DFT results

## carborundum (space group P3m1), at a pressure of 1 GPa
GGA-PBE results
calculated band gap: 0.00 eV
expt.: SiC (4H, P63mc) at ambient pressure: band gap 3.23 eV (300 K)

## Re1 Se4 Sn1 (space group P2/m), at a pressure of 1.5 GPa
LDA (VWN) results
calculated band gap: 0.00 eV